r²SCAN molecular dynamics run on (111) face of silicon with every top atom singly terminated by hydrogen and a subsequent HCl loading of 1.7 nm⁻², recoil ejection of Cl from the surface, kick along the outward normal to the Cl atom, which has 1 Cl-Si bond to the surface and lies 0.26 Å below the highest atom, 1.15 nm² cell at 0 K, one trajectory after a recoil of 4.911 eV finished: restoring force on Cl at 10.28 fs = 2.64 eV/Å, restoring force on Cl at 22.83 fs = 2.27 eV/Å, restoring force on Cl at 38.23 fs = 1.73 eV/Å, restoring force on Cl at 55.83 fs = 0.98 eV/Å, restoring force on Cl at 80.03 fs = 0.37 eV/Å
r²SCAN molecular dynamics run on (100)-oriented TiN with 1.4 × 10¹⁴ chlorine atoms/cm² added to its bare surface, recoil ejection of Cl from the surface, kick along the outward normal to the Cl atom, which has 1 Cl-Ti bond to the surface and is outermost, 0.71 nm² cell at 0 K, one trajectory after a recoil of 4.477 eV (remark: the fragment may still share charge with the slab where its flight was stopped) finished: restoring force on Cl at 10.5 fs = 1.75 eV/Å, restoring force on Cl at 22.88 fs = 1.56 eV/Å, restoring force on Cl at 37.06 fs = 1.09 eV/Å, restoring force on Cl at 50.33 fs = 0.69 eV/Å, restoring force on Cl at 67.17 fs = 0.33 eV/Å
r²SCAN molecular dynamics run on initially bare W(110), then modified (added Cl: 3.5 per nm²), recoil ejection of Cl from the surface, kick along the outward normal to the Cl atom, which has 3 Cl-W bonds to the surface and is outermost, 0.85 nm² cell at 0 K, one trajectory after a recoil of 4.479 eV finished: restoring force on Cl at 10.5 fs = 1.94 eV/Å, restoring force on Cl at 23.09 fs = 1.91 eV/Å, restoring force on Cl at 38.09 fs = 1.44 eV/Å, restoring force on Cl at 53.08 fs = 1.04 eV/Å, restoring force on Cl at 74.73 fs = 0.59 eV/Å, restoring force on Cl at 100.21 fs = 0.39 eV/Å
r²SCAN molecular dynamics run on initially clean Cu(100) with 1.0 Cl atoms added per nm², recoil ejection of Cl from the surface, kick along the outward normal to the Cl atom, which has 4 Cl-Cu bonds to the surface and is outermost, 1.01 nm² cell at 0 K, one trajectory after a recoil of 3.771 eV (remark: the fragment may still share charge with the slab where its flight was stopped) finished: restoring force on Cl at 13.21 fs = 1.48 eV/Å, restoring force on Cl at 24.46 fs = 1.57 eV/Å, restoring force on Cl at 40.16 fs = 1.31 eV/Å, restoring force on Cl at 55.75 fs = 0.92 eV/Å, restoring force on Cl at 77.96 fs = 0.44 eV/Å